Simulation summary

crystal & symmetry & method & average volume per atom [Å³/atom] \\
\hline
MgZnScAlSe5 & R3m & optB86b-vdW & 24.3 \\